DFT results

## CoMo₂S₄(100) surface in C2/m, no. 12, 11.0 Å thick layer
DFT (PBE) results
remark: doubtful: it includes the strain energy of another functional's geometry
γ_surf: 2.29 J m-2

## Al₂GaInP₄(010) surface in Cm, no. 8, 9.8 Å thick layer
MACE-MPA-0 (machine-learned potential) results
γ_surf: 0.72 J m-2

## CMo₂(010) surface in Pbcn, no. 60, 12.1 Å thick layer
DFT (PBE) results
γ_surf: 2.99 J m-2

## CoGe₂NiSi₂(112̄0) surface in R3m, no. 160, 3.9 Å thick layer
r2SCAN meta-GGA results
remark: doubtful: it includes the strain energy of another functional's geometry
γ_surf: 1.29 J m-2

## beta-CuPd(110) surface, 6.4 Å thick layer
WC results
remark: doubtful: it includes the strain energy of another functional's geometry
γ_surf: 1.74 J m-2

## Ca₅Sr(100) surface in C2/m, no. 12, 13.0 Å thick layer
DFT (PBEsol) results
remark: doubtful: it includes the strain energy of another functional's geometry
γ_surf: 0.60 J m-2

## CdZn4Se5 in I-4m2, (100) surface, 4.1 Å film
PET-MAD-S 1.6 (machine-learned potential) results
γ_surf: 0.35 J m-2

## AgGeLi₂(110) surface in Fm3̄m, no. 225, 4.4 Å thick layer
DFT-LDA results
remark: doubtful: it includes the strain energy of another functional's geometry
γ_surf: 0.82 J m-2

## rock salt HRb(110) surface in Fm3̄m, no. 225, 12.6 Å thick layer
r²SCAN+rVV10 results
remark: doubtful: it includes the strain energy of another functional's geometry
γ_surf: 0.34 J m-2

## 2H-CuO₂Sc(112̄0) surface, 4.8 Å thick layer
DFT (PBE) results
remark: doubtful: it includes the strain energy of another functional's geometry
γ_surf: 1.21 J m-2

## MoN₂Ti(101̄0) surface in P3̄m1, no. 164, 9.8 Å thick layer
PET-OMat-S (machine-learned potential) results
γ_surf: 1.52 J m-2

## YIn2N3 in Immm, (010) surface, 9.7 Å film
DFT (PBEsol) results
remark: doubtful: it includes the strain energy of another functional's geometry
γ_surf: 0.96 J m-2

## Al₂O₃(112̄0) surface in R3m, no. 160, 4.5 Å thick layer
DFT (PBEsol) results
γ_surf: 1.61 J m-2
experimental value: Al2O3 (phase not stated): mean surface energy 0.905 J/m² (face)

## CaZrO3 in P3m1, (11-20) surface, 5.3 Å film
DFT (PBEsol) results
remark: doubtful: it includes the strain energy of another functional's geometry
γ_surf: 1.16 J m-2

## Al₃CoRhRu(010) surface in Amm2, no. 38, 10.3 Å thick layer
r2SCAN meta-GGA results
γ_surf: 2.46 J m-2

## InSc2N3 in P-3m1, (10-10) surface, 5.6 Å film
PET-OMAD-S (machine-learned potential) results
γ_surf: 2.75 J m-2

## Cu₂Ni(010) surface in Immm, no. 71, 8.8 Å thick layer
EAM (force field) results
γ_surf: 2.45 J m-2

## CdO₂Pd(110) surface in Pmna, no. 53, 7.0 Å thick layer
MACE-MPA-0 (machine-learned potential) results
γ_surf: 0.94 J m-2

## cadmoselite (CdSe), (101̄0) surface, 11.2 Å thick layer
PBE+D4 results
γ_surf: 0.40 J m-2

## AuInSe₂(112̄0) surface in R3m, no. 160, 6.5 Å thick layer
DFT (PBEsol) results
γ_surf: 0.25 J m-2

## O3-type CrNaS₂(112̄0) surface, 3.5 Å thick layer
DFT (PBEsol) results
γ_surf: 0.61 J m-2

## Au₉HgSn₂(100) surface in C2, no. 5, 8.7 Å thick layer
r2SCAN meta-GGA results
γ_surf: 0.49 J m-2

## fcc Ti(110) surface, 17.2 Å thick layer
DFT (PBEsol) results
γ_surf: 2.09 J m-2
experimental value: Ti (phase not stated): mean surface energy 1.69 J/m² (solid-vapor, at the melting point)

## Hf2P2S in P-3m1, (11-20) surface, 3.8 Å film
revPBE results
remark: doubtful: it includes the strain energy of another functional's geometry
γ_surf: 0.34 J m-2